First-principles data

[LAK on r²SCAN geometries] 4H-SiC (P63mc) with In on 2.08% of the C sites (1.0×10²¹ cm⁻³), periodic array of neutral dopants, site beside 4 Si (hexagonal), at the undoped r2SCAN lattice, site symmetry 3m, no spin-orbit coupling (remark: not checked against measurements; another form is close in energy, and other methods may prefer it): In share of the CB edge = 3.6 %, energy of the minority-spin conduction band edge relative to the majority-spin edge = 0.016 eV
[HSE06 on r²SCAN geometries] In-doped 3C-SiC (F-43m) with 3.12% of the C sites substituted (1.5×10²¹ cm⁻³), periodic array of neutral dopants, at the undoped r2SCAN lattice, no spin-orbit coupling (remark: not checked against measurements): In share of the CB edge = 4.7 %, energy of the minority-spin conduction band edge relative to the majority-spin edge = 0.014 eV